Calculated properties

At the DFT-LDA level, a SnS-type single-layer SnSiSeTe (top sublayer Si + Se, bottom sublayer Sn + Te) (relaxed from a polar initial structure) (remark: not checked against measurements; the polarization's branch is taken from another method; another form is lower than the polar one) shows an in-plane 2D polarization of 366 pC/m and an effective charge of a metal atom over its polar displacement of 5.0 e.